| crystal | symmetry | case | experiment | functional | remark | theoretical band-gap energy [eV] |
|---|---|---|---|---|---|---|
| CsRb4Br5 | Immm, No. 71 | - | - | HSE12s | - | 5.44 |
| La2YNi2B2N3 | I4/mmm, No. 139 | (100) slab, 3.6 Å thin film | - | r²SCAN+rVV10 | - | 0.00 |
| TaGeTe4 | Cmc21, No. 36 | ultrathin sheet, number of layers: 1 | - | LDA | - | 0.00 |
| Sr2MgBi2 | Cmc21 | (110) surface, 4.7 Å film | - | optB88-vdW | - | 1.12 |
| KNaCa2Br6 | R3, No. 146 | - | - | LDA | - | 4.42 |
| Ba2GeNAs | P21/m, No. 11 | (010) slab, 4.2 Å thin film | - | HSE12 | - | 1.37 |
| K3NiO2 | P42/mnm | (100) surface, 12.0 Å film | - | HSE06 | doubtful | 1.10 |
| CoFe | Pm-3m | (110) surface, 7.9 Å film | bulk CoFe (phase not stated): band gap 0 eV (metallic, no gap) | HSE06 | - | 0.00 |
| CrMo3C2N2 | P3m1, No. 156 | (11-20) slab, 5.6 Å thin film | - | r2SCAN | - | 0.00 |
| PdCuBr6 | C2/m | sheet, 1 layer | - | r²SCAN+D3(BJ) | - | 0.57 |
| Sn2InSbTe5 | P21, No. 4 | ultrathin sheet, 2L | - | HISS+SOC | - | 1.09 |
| CuSn2 | Pnma, No. 62 | (100) slab, 8.0 Å thin film | - | HSEsol | - | 0.00 |
| Nb5CrMn4 | P4/mmm | (110) surface, 8.6 Å film | - | HSE12 | - | 0.00 |
| BaNiPdP4 | I-4m2, No. 119 | - | - | HISS+SOC | - | 0.00 |
| Ni4GeSi3 | Pmn21, No. 31 | (010) slab, 10.4 Å thin film | - | HISS | - | 0.00 |
| La2Sc2Ge2N | I4/mmm | - | - | N12 | - | 0.00 |
| Sn2SSe3 | R-3m, No. 166 | - | - | HSE06+D3 | - | 1.22 |
| Sc2FeAl4Ge2 | I4/mmm | (001) surface, 9.4 Å film | - | r2SCAN | - | 0.00 |
| MgPb2Sn2S5 | R3m, No. 160 | (11-20) slab, 8.0 Å thin film | - | PBEsol | - | 1.27 |
| CaMnCl6 | C2, No. 5 | - | - | HISS | - | 2.30 |
| Na2LiCoH6 | - | thin (110)-oriented layer, slab thickness of about 7 Å | - | mTASK | - | 3.11 |
| InAg | Pmma, No. 51 | - | - | r²SCAN+SOC | - | 0.00 |
| V-phase Sc2AlSi2 | - | - | - | HSE06 | - | 0.00 |
| Sc4PtCu2Al | R-3m, No. 166 | - | - | HSE06 | - | 0.00 |